Calculated properties

inward-diffusion transition state of O at the stepped Ru(10-15) surface, most weakly held atom of an adsorbed O layer, 14.8 atoms per nm² (15 per cell), remainder left on the surface, between the shallow (≤ 2.15 Å) and deeper (2.15–4.3 Å) minima, both lowest-energy sites by rev-vdW-DF2 → O height above the topmost atoms of the clean surface -4.50 angstrom, shortest O–Ru distance 1.85 angstrom, distance from O to its nearest O neighbor in the adlayer 4.78 angstrom, O Bader charge -0.93 e
O/TiSi(210) (Si–Ti-terminated surface), axes b < c < a, the most weakly bound atom of an adsorbed layer of 10.3 O atoms/nm² (10 per cell), with the others left on the surface, most stable site by rev-vdW-DF2 → O height above the topmost atoms of the clean surface 0.29 angstrom, shortest O–Si distance 1.72 angstrom, shortest O–Ti distance 1.97 angstrom, distance from O to its nearest O neighbor in the adlayer 2.64 angstrom, O Bader charge -1.40 e
atomic O on the Mo/Si-terminated tetragonal MoSi2(110) surface, most favorable site of the most weakly adsorbed atom at a surface coverage of 5.6 O atoms per nm² (3 per supercell), the rest left on the surface by rev-vdW-DF2 → O height above the topmost atoms of the clean surface 1.03 angstrom, shortest O–Si distance 1.74 angstrom, shortest O–Mo distance 2.12 angstrom, distance from O to its nearest O neighbor in the adlayer 2.65 angstrom, O Bader charge -1.51 e